Calculated properties

compound, case, functional, remark, result
"Cu-substituted CdTe (F-43m, 6.25% Cu occupancy on the Cd site, 9.0×10²⁰ cm⁻³)", "periodic doping with neutral atoms, cell held at the pristine r2SCAN+rVV10 size and shape", r2SCAN meta-GGA, not checked against measurements, "change in the hole Fermi energy due to spin-orbit coupling (measured down from the valence band edge, rigid-band undoped host, same hole count) 0.146 eV"
"Ge-doped GaP (F-43m, 6.25% of Ga sites substituted, 1.5×10²¹ cm⁻³)", "periodically repeated neutral dopants, lattice constants fixed at the undoped r2SCAN values", r2SCAN meta-GGA, not checked against measurements, "SOC-induced change in E_F − E_CBM (undoped host, rigid-band approximation, same electron concentration) 0.000 eV"